crystal & system & method & remark & E$_{seg}$ vs. interstitial solute in bulk Ir (E$_{seg}$ < 0: segregation favored) [eV] \\
\hline
B solute atom at the [1-10]-axis Σ11 symmetric tilt CSL boundary on the (113) plane of fcc Ir & substitutional at an Ir site 0.3 Å from the GB plane, one solute per 0.86 nm² & DFT-r2SCAN & this method missed its lab check; the solute relaxes over 1 Å off that site & -0.33 \\